Calculated properties

Compound & Space group & Method & Remark & Result \\
\hline
RbKCsTiOF5 & Imm2 & SCAN & doubtful: it includes the strain energy of another functional's geometry & ΔH$_{f}$ -3.22 eV atom⁻¹ \\
H2 K2 Te1 & C2/c & DFT (r2SCAN) & - & lowest zone-centre optic mode frequency (negative when imaginary) -30.50 cm-1 \\